{"formula": "MoP", "sg": "P-6m2", "case": "carbon interstitial (C_i), energetically preferred site, C with 3 Mo and 6 P neighbors, CH4 as the C source, H2 released", "xc": "r²SCAN", "remark": "not checked against measurements", "solution energy without ZPE correction [eV]": 5.27, "zero-point-corrected energy of solution ΔE_sol [eV]": 4.70}
{"formula": "Mo3Al", "sg": "Pm-3n", "case": "K on Mo's site, rich limits set by the pure elements or spontaneous vacancies, ignoring other compounds", "xc": "optB86b-vdW on r2SCAN geometries", "remark": "not checked against measurements", "solution energy of K under Mo-rich conditions, relative to bulk K [eV]": 6.63, "solution energy of K under Al-rich conditions, relative to bulk K [eV]": 6.32}
{"formula": "CoSi2", "sg": "Fm-3m", "case": "gallium-for-silicon substitution (GaSi)", "xc": "optB86b-vdW on r2SCAN geometries", "remark": "not checked against measurements", "dissolution energy of Ga with elemental bulk Ga and Si as reference states [eV]": 0.68}
{"formula": "HfB2", "sg": "P6/mmm", "case": "O at a vacancy trap on the B sublattice, oxygen uptake from gaseous O2 at a site bordered by 1 B, counting the cost of creating the vacancy by moving one B to its elemental phase", "xc": "r2SCAN+rVV10 on rescaled r2SCAN geometries", "remark": "not checked against measurements", "solution energy without ZPE correction [eV]": 1.77, "energy of dissolution (r2SCAN ZPVE included) [eV]": 1.81}
{"formula": "single Co impurity atom in glassy SiO2 with 1 OH group to 6 Si", "case": "+3 charge state, Fermi level at the middle of the gap, averaged over supercells using the most stable site in each", "xc": "r²SCAN", "remark": "not checked against measurements; the glass is a bond-switching model; charge or spin leaves the guest in some cells", "solution energy relative to bulk Co [eV]": 7.60, "E_sol (ref. free Co atom) [eV]": 2.98}
{"formula": "single interstitial Co atom in a-Al2SiO5", "case": "+1 charge state, Fermi level at the middle of the gap, averaged over supercells using the most stable site in each", "xc": "r2SCAN+rVV10 on r2SCAN geometries", "remark": "not checked against measurements; a learned potential made the glass", "solution energy relative to bulk Co [eV]": 1.48, "E_sol (ref. free Co atom) [eV]": -3.41}
{"formula": "Ta2AlC", "sg": "P63/mmc", "case": "N trapped at a vacancy of C, N next to 6 Ta, including the vacancy's formation, N taken from N2 gas, removed C referred to the pure element", "xc": "r2SCAN+rVV10 on rescaled r2SCAN geometries", "remark": "not checked against measurements", "solution energy without ZPE correction [eV]": -0.54, "energy of dissolution (r2SCAN ZPVE included) [eV]": -0.51}
{"formula": "single interstitial Pd atom in a-Ni50Zr50", "case": "starting positions at the largest voids, after relaxation, mean over sites", "xc": "PBEsol on r2SCAN geometries", "remark": "not checked against measurements; a learned potential made the glass", "solution energy relative to bulk Pd [eV]": -0.79, "solution energy at the transition state of the lowest-barrier hop (bulk Pd reference) [eV]": 0.16}
{"formula": "RhSi", "sg": "Pnma", "case": "chromium-for-silicon substitution (CrSi), element-rich limits at μ_i = μ_i(pure element) or where a vacancy formation energy reaches zero, other compounds neglected", "xc": "r²SCAN", "remark": "not checked against measurements", "solution energy of Cr under Rh-rich conditions, relative to bulk Cr [eV]": 1.08, "solution energy of Cr under Si-rich conditions, relative to bulk Cr [eV]": 2.77}
{"formula": "NbAl3", "sg": "I4/mmm", "case": "antimony-for-niobium substitution (SbNb), element-rich limits at μ_i = μ_i(pure element) or where a vacancy formation energy reaches zero, other compounds neglected", "xc": "PBEsol on r2SCAN geometries", "remark": "not checked against measurements", "solution energy of Sb under Nb-rich conditions, relative to bulk Sb [eV]": 4.83, "solution energy of Sb under Al-rich conditions, relative to bulk Sb [eV]": 3.13}
{"formula": "Ta4N5", "sg": "I4/m", "case": "indium-for-nitrogen substitution (InN), lowest-energy inequivalent site, rich limits bounded by the elemental phases or spontaneous vacancy formation, competing compounds not considered", "xc": "r²SCAN", "remark": "not checked against measurements", "solution energy of In under Ta-rich conditions, relative to bulk In [eV]": 3.94, "solution energy of In under N-rich conditions, relative to bulk In [eV]": 5.51}
{"formula": "TaN", "sg": "P-6m2", "case": "iron-for-tantalum substitution (FeTa)", "xc": "optB86b-vdW on r2SCAN geometries", "remark": "not checked against measurements", "dissolution energy of Fe with elemental bulk Fe and Ta as reference states [eV]": 2.73}
{"formula": "Mo2C", "sg": "Pbcn", "case": "sodium-for-molybdenum substitution (NaMo)", "xc": "RPBE on r2SCAN geometries", "remark": "not checked against measurements", "dissolution energy of Na with elemental bulk Na and Mo as reference states [eV]": 2.68}
{"formula": "OsAl", "sg": "Pm-3m", "case": "indium-for-osmium substitution (InOs)", "xc": "optB86b-vdW on r2SCAN geometries", "remark": "not checked against measurements", "dissolution energy of In with elemental bulk In and Os as reference states [eV]": 1.24}
{"formula": "MoN", "sg": "Pnma", "case": "indium-for-molybdenum substitution (InMo), element-rich limits at μ_i = μ_i(pure element) or where a vacancy formation energy reaches zero, other compounds neglected", "xc": "PBEsol on r2SCAN geometries", "remark": "not checked against measurements; the perfect host can distort, which makes this less sure", "solution energy of In under Mo-rich conditions, relative to bulk In [eV]": 3.44, "solution energy of In under N-rich conditions, relative to bulk In [eV]": 2.37}
{"formula": "AuAl2", "sg": "Fm-3m", "case": "phosphorus interstitial (P_i), most stable site, P replaces Au and kicks it off its lattice site, P bonded to 8 Al, displaced Au off-lattice, P from PH3 releasing H2", "xc": "PBEsol on rescaled r2SCAN geometries", "remark": "not checked against measurements; the lowest interstitial has a host atom off its site, which may take a high barrier to reach; in the undisturbed crystal it would dissolve less, bind to vacancies more strongly and perhaps move faster", "solution energy without ZPE correction [eV]": 1.50, "energy of dissolution (r2SCAN ZPVE included) [eV]": 1.30}
{"formula": "MgAl2O4 (amorphous)", "case": "one He atom, site of lowest insertion energy in one supercell, nearest atom of the unperturbed glass 2.5 Å from its center, tightest contact He–Mg 2.51 Å", "xc": "rev-vdW-DF2 on r2SCAN+rVV10 geometries", "remark": "not checked against measurements; a learned potential made the glass", "insertion energy (from the gas phase, negative when bound) [eV]": 0.09}
{"formula": "V2N", "sg": "P-31m", "case": "gold-for-vanadium substitution (Au_V), element-rich limits at μ_i = μ_i(pure element) or where a vacancy formation energy reaches zero, other compounds neglected", "xc": "RPBE on r2SCAN geometries", "remark": "not checked against measurements", "solution energy of Au under V-rich conditions, relative to bulk Au [eV]": 4.20, "solution energy of Au under N-rich conditions, relative to bulk Au [eV]": 2.93}
{"formula": "single interstitial W atom in a-HfO2", "case": "+6 charge state, Fermi level at the middle of the gap, averaged over supercells using the most stable site in each", "xc": "PBEsol on r2SCAN geometries", "remark": "not checked against measurements; a learned potential made the glass; this method may prefer other sites", "solution energy relative to bulk W [eV]": 1.52, "E_sol (ref. free W atom) [eV]": -7.63}
{"formula": "MoC", "sg": "P-6m2", "case": "cadmium-for-carbon substitution (CdC), element-rich limits at μ_i = μ_i(pure element) or where a vacancy formation energy reaches zero, other compounds neglected", "xc": "optB86b-vdW on r2SCAN geometries", "remark": "not checked against measurements", "solution energy of Cd under Mo-rich conditions, relative to bulk Cd [eV]": 8.96, "solution energy of Cd under C-rich conditions, relative to bulk Cd [eV]": 9.41}
{"formula": "TiSi2", "sg": "Cmcm", "case": "osmium-for-silicon substitution (OsSi), lowest-energy inequivalent site", "xc": "optB86b-vdW on r2SCAN geometries", "remark": "not checked against measurements", "dissolution energy of Os with elemental bulk Os and Si as reference states [eV]": 0.62}
{"formula": "Ni", "sg": "Fm-3m", "case": "interstitial S, ferromagnetic, most stable site, S next to 6 Ni, S taken from H2S with release of H2", "xc": "RPBE", "remark": "not checked against measurements", "solution energy without ZPE correction [eV]": 2.18, "zero-point-corrected energy of solution ΔE_sol [eV]": 2.12}
{"formula": "RuSi", "sg": "Pm-3m", "case": "titanium-for-ruthenium substitution (TiRu), element-rich limits at μ_i = μ_i(pure element) or where a vacancy formation energy reaches zero, other compounds neglected", "xc": "r²SCAN", "remark": "not checked against measurements", "solution energy of Ti under Ru-rich conditions, relative to bulk Ti [eV]": 0.37, "solution energy of Ti under Si-rich conditions, relative to bulk Ti [eV]": 0.10}
{"formula": "WC", "sg": "P-6m2", "case": "iridium-for-carbon substitution (IrC), element-rich limits at μ_i = μ_i(pure element) or where a vacancy formation energy reaches zero, other compounds neglected", "xc": "RPBE on r2SCAN geometries", "remark": "not checked against measurements", "solution energy of Ir under W-rich conditions, relative to bulk Ir [eV]": 7.35, "solution energy of Ir under C-rich conditions, relative to bulk Ir [eV]": 7.76}